DFT results

compound	space group	system	method	calculated E$_g$ [eV]
Hg$_2$ZnTe$_3$	C2	-0.5% axial strain in the [100] direction	HSE06	1.3